compound; system; theory; remark; log10 of the forward rate per vacant site (s⁻¹) from the gas at a reactant partial pressure of 1 Torr and 25 °C; log10 of the forward rate per vacant site (s⁻¹) from the gas at a reactant partial pressure of 1 Torr and 250 °C; log10 of the forward rate per vacant site (s⁻¹) from the gas at a reactant partial pressure of 1 Torr and 600 °C; log10 of the rate constant in s⁻¹ for reaction from the adsorbed state at 25 °C; log10 of the rate constant in s⁻¹ for reaction from the adsorbed state at 250 °C
(10-10) α-quartz SiO2 bearing 7.6 vicinal OH groups per nm²; "etch step (*O)SiF3 + HF(g) → *OH + SiF4(g) (HF breaking the last Si-O back bond; once the site has reacted with 2 HF), 1.31 nm² slab model"; transition-state theory on RPBE//r2SCAN+rVV10; r2SCAN+rVV10 missed its lab check on barriers; -18.3; -9.6; -4.9; -11.6; -1.4